{"compound": "La2ScAlO6", "space_group": "P4/mmm", "method": "DFT (PBE)", "density [g/cm³]": 6.004, "mean distance to the nearest neighbour [Å]": 2.089, "lattice constant a [Å]": 3.974, "lattice constant c [Å]": 7.807, "mean distance from the Sc site to its 6 nearest neighbours [Å]": 2.017}
{"compound": "Nb6AlP", "space_group": "Pm-3", "method": "DFT (PBEsol)", "density [g/cm³]": 7.840, "mean distance to the nearest neighbour [Å]": 2.581, "lattice constant a [Å]": 5.070, "mean distance from the P site to its 12 nearest neighbours [Å]": 2.826}